Simulation summary

According to PBE, the (010) surface of β-ZrSi in Cmcm (5.0 Å film) has a surface energy γ of 1.74 J m-2.

According to PBEsol, SnRh(001) surface in P213 (10.3 Å slab) has a surface energy γ of 1.21 J m-2.

Measurements on SiO2 (phase not stated) find a mean surface energy of 0.287 J/m² (surface free energy in vacuo). According to rVV10, the (110) surface of stishovite (SiO2) in P42/mnm (8.9 Å film) (remark: doubtful: it includes the strain energy of another functional's geometry) has a surface energy γ of 1.54 J m-2.

According to PBE, the (100) surface of HfTiB2 in Pmn21 (7.8 Å film) (remark: doubtful: it includes the strain energy of another functional's geometry) has a surface energy γ of 2.90 J m-2.

At the PET-OMat-S+D3(BJ) (machine-learned potential) level, the (110) surface of Mg2CdO3 in I4/mmm (6.7 Å film) shows a surface energy γ of 0.87 J m-2.

At the PBE level, Al4Co3(001) surface in C2/m (9.0 Å slab) (remark: doubtful: it includes the strain energy of another functional's geometry) shows a surface energy γ of 1.79 J m-2.

At the PBE level, the (11-20) surface of HfMoN2 in P-6m2 (4.4 Å film) (remark: doubtful: it includes the strain energy of another functional's geometry) shows a surface energy γ of 2.33 J m-2.

At the PBEsol level, hexagonal diplatinum silicide(10-10) surface (16.9 Å slab) shows a surface energy γ of 1.77 J m-2.

According to PBE, a (100)-oriented surface of zirconium orthogermanate (ZrGeO4) in I-4m2 (3.9 Å slab) has a surface energy γ of 0.67 J m-2.

According to PET-OMat-S (machine-learned potential), the (001) surface of RuCoSi2 in P21 (9.1 Å film) has a surface energy γ of 1.94 J m-2.

At the PBE level, TaTiSiGe(100) surface in Pmmn (5.4 Å slab) shows a surface energy γ of 1.87 J m-2.

At the PBEsol level, the (100) surface of RuAsP in Pmn21 (7.3 Å film) shows a surface energy γ of 1.82 J m-2.